First-principles data

At the PBEsol on rescaled r²SCAN geometries level, a free-standing [111] nanowire (d = 1.33 nm) of ruthenium aluminide in Pm$\bar{3}$m, No. 221 (Al$_{27}$Ru$_{27}$ per period, 54 atoms in total) (remark: functionals differ widely on its moments) shows an electronic density of states at the Fermi energy, N(E$_F$) of 1.07 states/(eV atom). At the PBEsol on rescaled r²SCAN geometries level, a free-standing [10$\bar{1}$0] nanowire (d = 0.63 nm) of molybdenum phosphide in P$\bar{6}$m2, No. 187 (Mo$_6$P$_6$ per period, 12 atoms in total) (remark: partly reconstructed from the ideal cut) shows an electronic density of states at the Fermi energy, N(E$_F$) of 0.406 states/(eV atom). At the r²SCAN on PBEsol geometries level, oxygen atoms inserted at random interstitial positions in niobium trialuminide in I4/mmm, No. 139 (DO22 structure, 3.1 defects/100 lattice sites) shows an electronic density of states at the Fermi energy, N(E$_F$) of 0.097 states/(eV atom). According to PBEsol on rescaled r²SCAN geometries, a free-standing [100] nanowire (d = 1.06 nm) of silver in Fm$\bar{3}$m, No. 225 (21 atoms per period) has an electronic density of states at the Fermi energy, N(E$_F$) of 0.305 states/(eV atom).